{"formula": "LiAlSiO4·H2O", "sg": "Pna21", "case": "electrons", "xc": "r²SCAN + spin-orbit coupling", "S at carrier concentration 1e+18 cm⁻³ and T = 600 K [μV/K]": -498, "S at carrier concentration 1e+19 cm⁻³ and T = 600 K [μV/K]": -302, "S at carrier concentration 1e+20 cm⁻³ and T = 600 K [μV/K]": -127}
{"formula": "rhombohedral Pt2S3", "sg": "R-3m, #166", "case": "holes", "xc": "r²SCAN + spin-orbit coupling", "remark": "The undoped crystal's own electrons and holes change the coefficient by 10 μV/K or more up to 10²¹ per cm³ at 300 K, up to 10²¹ at 600 K and up to 10²¹ at 900 K, and the second set's often at heavier doping and lower temperature too. Those values hang on the overlap, and on giving electrons and holes the same relaxation time. r2SCAN can close a real gap. HSE06 gives these bands no gap", "S at carrier concentration 1e+18 cm⁻³ and T = 600 K [μV/K]": 18, "S at carrier concentration 1e+19 cm⁻³ and T = 600 K [μV/K]": 18, "S at carrier concentration 1e+20 cm⁻³ and T = 600 K [μV/K]": 18, "S at carrier concentration 1e+21 cm⁻³ and T = 600 K [μV/K]": 16}